When sulphur trioxide [P2₁/c] (+6.75% shear strain between [001] and [010]) is calculated with optB88-vdW, the electron band mass is 1.36 m0. We ran WC on CoNi [R-3m] (remark: doubtful: it includes the strain energy of another functional's geometry) and found that its E_f is 0.01 eV/atom. When filled beta-cristobalite-type CsTaN₂ is calculated with HSE, the lowest photon energy hν with α ≥ 10 μm⁻¹ is 3.269 eV, the optical reflectivity at a wavelength of 589 nm is 17.25 %, the refractive index at a wavelength of 589 nm is 2.421, the extinction coefficient κ (λ = 589 nm) is 0.000, the refractive index at a wavelength of 193 nm is 1.726 and the extinction coefficient κ (λ = 193 nm) is 0.564. We ran GGA-PBEsol on Ir7Sn [Fm-3m] (+2.4% uniaxial strain along [110], other dimensions held) and found that its average DOS within approximately ±0.2 eV of the Fermi level is 0.841 states/eV per atom, its E_strained − E_unstrained is 14.46 meV/atom and its uniaxial tensile stress (negative in compression) is 12.71 GPa.